Computed values

Within r²SCAN+rVV10, Au2InTe4 (space group I41/amd) is found to have a bare conduction-electron plasma energy Ep of 3.14 eV, a minimum unscreened ħω_p over polarizations of 1.26 eV, an energy of the lowest plasmon mode of 0.88 eV, a width of the transparent region above the plasmon frequency of 0.00 eV, a solar absorptance αs (opaque) of 56 % and a visible transmittance T_vis at a film thickness of 10 nm of 29 %.